DFT results

Crystal & Space group & Method & Energy separation ΔE to the next valence band [eV] \\
\hline
KTl2Cl4 & C2/m & r2SCAN+rVV10 & 0.22 \\
Rb3Ca2H4F3 & Immm, #71 & r²SCAN & 0.00 \\
YAg2SbSe4 & P2/m, #10 & r²SCAN & 0.92 \\
C14H15NO2S2 & P21 & r2SCAN+rVV10 & 0.00 \\
Ca3Se2S & P-3m1 & r2SCAN+rVV10 & 0.00 \\
CdGaAlTeS3 & P1, #1 & r2SCAN+rVV10 & 0.21 \\
K2Li2GeO4 & P-1, #2 & r²SCAN & 0.03 \\
Zn2SiF8 & C2/m & r²SCAN & 0.00 \\